Simulation summary

Cd₂MgSTe₂ [#71] was studied in r2SCAN, where its a equals 4.134 Å, its b equals 5.799 Å, its unit-cell parameter c equals 12.52 Å, its D_calc equals 5.934 g/cc, its mean nearest-neighbor separation equals 2.829 Å and its average nearest-neighbor distance around Te (CN = 6) equals 2.995 Å.
Rb₃OI [#194] was studied in r2SCAN, where its a equals 7.784 Å and its unit-cell parameter c equals 6.991 Å.
Within r2SCAN, Ti substituting for Mo (Ti_Mo) in wolframite-type MoMgO₄ [#13] (1/4 substitution) is found to have an a of 4.658 Å, a b of 5.699 Å, a unit-cell parameter c of 4.952 Å, a doped-site bond distance d_avg, averaged over the 4 nearest neighbours of 1.925 Å and a per-atom volume change ΔV/V_0 of 0.662 %.
Cd substituting for Na (Cd_Na) in sodium ruthenium fluoride Na₂RuF₆ [#162] (1/6 substitution) was studied in r2SCAN, where its a equals 5.439 Å, its unit-cell parameter c equals 4.608 Å, its doped-site bond distance d_avg, averaged over the 6 nearest neighbours equals 2.232 Å and its per-atom volume change ΔV/V_0 equals 0.352 %.
Sr substituting for Y (Sr_Y) (6-fold site) in X2 phase Y₂SiO₅ (1/8 substitution) was studied in r2SCAN, where its a equals 14.51 Å, its b equals 6.822 Å, its unit-cell parameter c equals 10.34 Å, its doped-site bond distance d_avg, averaged over the 6 nearest neighbours equals 2.472 Å and its per-atom volume change ΔV/V_0 equals 1.490 %.
Pb substituting for Al (Pb_Al) (4-fold site) in intermetallic CaPtAl₄ [#11] (1/16 substitution) was studied in r2SCAN, where its a equals 4.239 Å, its b equals 6.888 Å, its unit-cell parameter c equals 8.189 Å, its doped-site bond distance d_avg, averaged over the 4 nearest neighbours equals 2.801 Å and its per-atom volume change ΔV/V_0 equals 2.828 %.
Sc substituting for Ru in B2 TiRu [Pm-3m] (25% Sc) was studied in r2SCAN, where its a equals 3.131 Å, its doped-site bond distance d_avg, averaged over the 8 nearest neighbours equals 2.712 Å and its per-atom volume change ΔV/V_0 equals 6.497 %.
Within r2SCAN, Co substituting for Fe (Co_Fe) in FeK₂C₄O₄ [#70] (1/4 substitution) is found to have an a of 5.532 Å, a b of 11.35 Å, a unit-cell parameter c of 23.31 Å, a doped-site bond distance d_avg, averaged over the 4 nearest neighbours of 1.770 Å and a per-atom volume change ΔV/V_0 of 0.084 %.
Bi substituting for Mo (Bi_Mo) in wolframite-type MoNiO₄ (1/8 substitution) was studied in r2SCAN (remark: not the ground state), where its a equals 4.574 Å, its b equals 5.664 Å, its unit-cell parameter c equals 4.900 Å, its doped-site bond distance d_avg, averaged over the 6 nearest neighbours equals 2.108 Å and its per-atom volume change ΔV/V_0 equals 0.889 %.
Within r2SCAN, Sb substituting for Si (Sb_Si) in alpha-quartz SiO₂ [#154] (11.1% Sb-doped) is found to have an a of 5.034 Å, a unit-cell parameter c of 5.357 Å, a doped-site bond distance d_avg, averaged over the 4 nearest neighbours of 1.958 Å and a per-atom volume change ΔV/V_0 of 7.178 %.
intermetallic Ca₂RuGa [#160] was studied in r2SCAN, where its a equals 4.222 Å, its unit-cell parameter c equals 22.13 Å, its D_calc equals 3.660 g/cc, its mean nearest-neighbor separation equals 2.764 Å and its average nearest-neighbor distance around Ca (CN = 6) equals 3.094 Å.
Ge substituting for Si (site 2 of 3) in Ca2Pt3PdSi4 [C222] (1 in 12) was studied in r2SCAN, where its a equals 5.930 Å, its b equals 5.949 Å, its unit-cell parameter c equals 9.911 Å, its doped-site bond distance d_avg, averaged over the 4 nearest neighbours equals 2.504 Å and its per-atom volume change ΔV/V_0 equals 0.675 %.
Within HSE06, the cesium lead tin telluride Cs₂PbSn₂Te₄ [#12] is found to have an a of 19.00 Å, a b of 4.491 Å and a unit-cell parameter c of 9.694 Å.
the sodium titanium oxide NaTi₂O₄ [#227] was studied in r2SCAN, where its a equals 8.643 Å.
Within r²SCAN+rVV10, GeSH₂ [#8] is found to have an a of 5.958 Å, a b of 3.438 Å and a unit-cell parameter c of 7.779 Å.
the lutetium zinc oxide Lu₂ZnO₄ [#12] was studied in PBEsol, where its a equals 13.13 Å, its b equals 3.438 Å and its unit-cell parameter c equals 9.594 Å.
Within HSE06, S substituting for O (S_O) in scheelite-type VYO₄ (1/16 substitution) is found to have an a of 5.090 Å, a unit-cell parameter c of 11.42 Å, an average distance from the dopant site to its nearest neighbor of 2.133 Å and a per-atom volume change ΔV/V_0 of 4.918 %.
Sb substituting for Sn (site 3 of 4) in SnSi2 [Pm] (1 in 8) was studied in r2SCAN, where its a equals 7.176 Å, its b equals 4.122 Å, its unit-cell parameter c equals 9.961 Å, its doped-site bond distance d_avg, averaged over the 4 nearest neighbours equals 2.687 Å and its per-atom volume change ΔV/V_0 equals 0.038 %.
Within r2SCAN, Cl substituting for I (site 2 of 4) in CdI3 [C2] (1 in 36) is found to have an a of 13.17 Å, a b of 6.915 Å, a unit-cell parameter c of 9.381 Å, a doped-site bond distance d_avg, averaged over the 2 nearest neighbours of 2.651 Å and a per-atom volume change ΔV/V_0 of -1.081 %.
Within r2SCAN, MgTiIrPt [I-4m2] is found to have an a of 4.164 Å and a unit-cell parameter c of 6.924 Å.
Within r2SCAN, Nb2VMo [F-43m] is found to have an a of 6.368 Å.
Au substituting for Pd in PdNi6 [I4/mmm] (1 in 5) was studied in r2SCAN, where its a equals 2.549 Å, its unit-cell parameter c equals 24.37 Å, its doped-site bond distance d_avg, averaged over the 12 nearest neighbours equals 2.632 Å and its per-atom volume change ΔV/V_0 equals 0.677 %.
Re substituting for Zn (Re_Zn) (site 1 of 3) in 6H-ZnS [#186] (1/18 substitution) was studied in r2SCAN, where its a equals 3.811 Å, its unit-cell parameter c equals 18.66 Å, its doped-site bond distance d_avg, averaged over the 4 nearest neighbours equals 2.317 Å and its per-atom volume change ΔV/V_0 equals 0.092 %.
Mo substituting for Ta (Mo_Ta) in intermetallic TaCo₃ [#139] (20% Mo-doped) was studied in PBEsol, where its a equals 3.591 Å, its unit-cell parameter c equals 7.226 Å, its doped-site bond distance d_avg, averaged over the 12 nearest neighbours equals 2.518 Å and its per-atom volume change ΔV/V_0 equals -0.997 %.
the calcium gadolinium oxide Ca₂GdO₃ [#12] was studied in PBEsol, where its a equals 5.837 Å, its b equals 3.367 Å and its unit-cell parameter c equals 8.365 Å.
Within r2SCAN, Na substituting for Zn (Na_Zn) in kesterite ZnCu₂GeTe₄ (1/4 substitution) is found to have an a of 6.025 Å, a unit-cell parameter c of 12.20 Å, a doped-site bond distance d_avg, averaged over the 4 nearest neighbours of 2.864 Å and a per-atom volume change ΔV/V_0 of 1.742 %.
Within PBEsol, In₃NP₂ [#156] (biaxial ε_∥ = +0.8% in (0001) ∥ {111}_cubic) is found to have an a of 3.974 Å and a unit-cell parameter c of 9.707 Å.
Se substituting for P (Se_P) (site 5 of 5) in GaIn₅P₅As [#8] (1/15 substitution) was studied in r2SCAN, where its a equals 15.36 Å, its b equals 4.193 Å, its unit-cell parameter c equals 9.897 Å, its doped-site bond distance d_avg, averaged over the 4 nearest neighbours equals 2.692 Å and its per-atom volume change ΔV/V_0 equals 1.504 %.
Si substituting for O in alpha-PbO2-type SnO2 [Pbcn] (1 in 16) was studied in r2SCAN, where its a equals 4.688 Å, its b equals 6.016 Å, its unit-cell parameter c equals 5.416 Å and its per-atom volume change ΔV/V_0 equals 7.191 %.
AuAg2 [Immm] was studied in r2SCAN, where its a equals 2.878 Å, its b equals 4.168 Å and its unit-cell parameter c equals 8.666 Å.
intermetallic Nb₃MoCo₈ [#156] was studied in r2SCAN, where its a equals 4.771 Å and its unit-cell parameter c equals 7.828 Å.
Within r2SCAN, Y substituting for Sc (Y_Sc) (next to 3 As, 2 S and 1 Sb) in Sc₆SbAs₃S₂ [#2] (1/18 substitution) is found to have an a of 3.875 Å, a b of 7.777 Å, a unit-cell parameter c of 8.672 Å, a doped-site bond distance d_avg, averaged over the 6 nearest neighbours of 2.828 Å and a per-atom volume change ΔV/V_0 of 1.118 %.